Within HSE06, Ga2Al3As5 (Cm, #8) (-2.4% uniaxial strain along [100]) is found to have a theoretical band gap of 1.86 eV.
Within PBEsol+SOC, EuGe2-type barium disilicide (-1.5% biaxial strain in the (11-20) plane) is found to have a theoretical band gap of 0.00 eV. In the lab, unstrained BaSi2 (orthorhombic BaSi2 type, Pnma) shows a band gap of 1.3 eV (300 K, indirect).